formula & space group & theory & remark & energy of formation [eV/atom] & experiment \\
\hline
orthorhombic KBiNb$_2$O$_6$ & Pmm2, orthorhombic & PBE & - & -2.14 & - \\
GaVCGe & P3m1 & MACE-MPA-0 (machine-learned potential) & - & 0.22 & - \\
orthorhombic LaScAl$_2$O$_6$ & Imm2, orthorhombic & rSCAN & doubtful: it includes the strain energy of another functional's geometry & -3.58 & - \\
rhombohedral Ga$_4$TeSe$_2$S & R3m, rhombohedral & PBE+D3(BJ) & - & -0.50 & - \\
monoclinic NaMgHBr$_2$ & P2/m, monoclinic & PW91 & doubtful: it includes the strain energy of another functional's geometry & -1.13 & - \\
cubic SnTiO$_3$ & Pm$\bar{3}$m, cubic & PBE & - & -2.16 & - \\
tetragonal ordered Cd$_{1.5}$Zn$_{1.5}$P$_2$ & P$\bar{4}$2m, tetragonal & PBEsol & doubtful: it includes the strain energy of another functional's geometry & 0.10 & - \\
Mg4SSeTe2 & Cm & PBEsol & - & -1.04 & - \\
rhombohedral HfNbCN & R3m, rhombohedral & SevenNet-l3i5 (machine-learned potential) & - & -1.13 & - \\
tetragonal SrCdF$_4$ & P4/mmm, tetragonal & r²SCAN & doubtful: it includes the strain energy of another functional's geometry & -3.35 & - \\
Pd12Sn3Sb & Pmm2 & PBE & - & -0.45 & - \\
tetragonal CaSe$_2$ & I4/mmm, tetragonal & PBE & - & -1.16 & - \\
orthorhombic Hf$_3$CoNi$_2$P$_3$ & Amm2, orthorhombic & PBEsol & doubtful: it includes the strain energy of another functional's geometry & -1.11 & - \\
cubic OsNi$_2$Si & Fm$\bar{3}$m, cubic & PBEsol & - & 0.08 & - \\
tetragonal GeSb$_2$Se$_2$Te$_2$ & I$\bar{4}$m2, tetragonal & r²SCAN & - & -0.04 & - \\
hexagonal Hf$_3$Ti$_2$Si$_3$ & P6$_3$/mcm, hexagonal & PBEsol & - & -0.89 & - \\
Lu2SiGe & Pmn21 & PBE & doubtful: it includes the strain energy of another functional's geometry & -0.74 & - \\
hexagonal Ru$_9$Rh & P$\bar{6}$m2, hexagonal & r²SCAN & - & 0.00 & - \\
NaLi2O3 & Amm2 & PBEsol & - & -1.29 & - \\
monoclinic Sr$_2$FeAl$_3$O$_8$ & P2$_1$, monoclinic & PBE+U & - & -3.12 & - \\
orthorhombic Cs$_2$HgS$_2$ & Pbam, orthorhombic & PET-MAD-S 1.6+D3(BJ) (machine-learned potential) & - & -1.10 & - \\
rhombohedral MgZn$_3$SnO$_6$ & R3m, rhombohedral & PBEsol & doubtful: it includes the strain energy of another functional's geometry & -1.72 & - \\
tetragonal CuBi$_2$TiO$_6$ & P4mm, tetragonal & PBE+D3(BJ) & - & -1.59 & - \\
niccolite (nickel monoarsenide) & - & r2SCAN+rVV10 & doubtful: it includes the strain energy of another functional's geometry & -0.32 & formation enthalpy = -72 kJ/mol (hexagonal, 298 K) \\